With r²SCAN on r²SCAN+rVV10 geometries, we obtain for a surface Mo atom (bonded to 10 Mo, and to 2 F and W of the adsorbate; 0.1 Å below the adsorbate-free surface's top heavy atom) beside intact adsorbed WF6 on clean Mo(110) surface (adsorbed at a surface density of 0.89 × 10¹⁴ per cm²) (remark: partly dissociated, with a bond stretched by over 18%; at best metastable, as a reacted form is lower) a Bader charge of Mo (ground state) of 0.26 e and a Bader charge of Mo (with the core hole, counting its charge) of -0.19 e.